Calculated properties

Zn4TeSSe2 (I-4), 1 + 1 superlattice | GGA-PBEsol | volume per atom: 23 A^3/atom
K6OSeS (P3m1), 1 + 1 superlattice | MACE-MPA-0 (machine-learned potential) | volume per atom: 28 A^3/atom
Ru<sub>2</sub>NiPt<sub>8</sub>Au (Pmm2, no. 25), superlattice with a 1 + 1 repeat | PET-OMat-S (machine-learned potential) | volume per atom: 15 A^3/atom
YNiCuCd (R3m, no. 160) | r2SCAN meta-GGA | volume per atom: 18 A^3/atom
MoWIrPt5 (Cm), 2 + 2 superlattice | PET-OMat-S (machine-learned potential) | volume per atom: 15 A^3/atom
Ta<sub>2</sub>Mo<sub>3</sub>W<sub>3</sub> (Pmmm, no. 47), superlattice with a 1 + 1 repeat | EAM (force field) | volume per atom: 16 A^3/atom
HfTiI<sub>5</sub>Br (Amm2, no. 38), superlattice with a 2 + 2 repeat | rev-vdW-DF2 | volume per atom: 35 A^3/atom
Sc4IrNi2Zn (R-3m) | GGA-PBEsol | volume per atom: 16 A^3/atom